Simulation summary

Formula; Space group; Theory; Remark; Formation energy from the elements [eV atom⁻¹]
ZnGa₂STeSe₂; P1; DFT-PBEsol; -; -0.57
L10 VIr; -; DFT-HSE06; -; -0.59
ordered In₀.₂₅Ga₀.₅Al₀.₂₅Sb₀.₇₅As₀.₂₅; Amm2; SCAN; doubtful: it includes the strain energy of another functional's geometry; -0.21
ZrTi₅N₆; P4/mmm; DFT-PBEsol; -; -1.88
NaLi₂AgI₄; I4̄2m; r2SCAN+SOC; -; -1.22
Sr2LuAsO6; Fm-3m; DFT-PBEsol; -; -2.72
Ti₃Co₆NiPt₂; C2/m; MACE-MPA-0 (machine-learned potential); -; -0.46
AuAlS₂; I4̄2d; DFT-PBEsol; -; -0.60
PtAu₂; Cmcm; DFT-PBEsol; -; 0.06
Zn2ZrO4; Pbam; DFT-PBEsol; -; -2.25
WTiGeSi3; P4/mmm; MS-B86bl; -; -0.31
CsAuCdSe2; Cmme; r2SCAN+D3(BJ)-ATM; doubtful: it includes the strain energy of another functional's geometry; -0.85
Cu₂ScInS₃Te; P1; DFT-HSE06; doubtful: it includes the strain energy of another functional's geometry; -0.87
TaRh; Pnma; DFT-HSE06; doubtful: it includes the strain energy of another functional's geometry; -0.62
LaTiAu₂Ga; I4̄m2; optB86b-vdW; -; -0.58
MgZn₂Te₃; P3m1; DFT-r2SCAN; -; -0.71
ZrZnCuIn; F4̄3m; DFT-HSE06; -; -0.17
LaAg₃Ga; I4mm; r2SCAN+SOC; -; -0.28
Ta2W4Mo; R-3m; SOGGA; -; -0.12
LuP₂O₄Cl; P4/mmm; MACE-MPA-0 (machine-learned potential); -; -1.68
Sc₂Au₂CuZnAl₂; P4̄m2; DFT-PBEsol; -; -0.59
ordered Ga₀.₂₅Sc₀.₂₅Al₀.₅N; Cm; RPA@r2SCAN; -; -1.22
BaS3; Cmcm; DFT-PBEsol; -; -1.11
ordered ZnSe₀.₅Te₀.₅; Pmmn; PET-OMAD-S (machine-learned potential); -; -0.28